Simulation summary

Compound  Case  Functional  Remark  log10(equilibrium coverage) of the molecularly adsorbed species at 250 °C, as a fraction of sites and with reactions neglected
non-crystalline SiO2 with 4.1 surface OH groups per square nanometer  tetrakis(dimethylamido)hafnium adsorbed on a full inhibitor layer of CF3COOH (bound by CF3COOH + OH* → C2O2F3* + H2O; 3.4 per nm²), less one molecule per cell,, A = 1.45 nm², P = 10 Pa  transition-state theory on r²SCAN+rVV10  not checked against measurements; one patch of a glass that a learned potential made; the slab has a lower form; with estimated vibrations  -9.4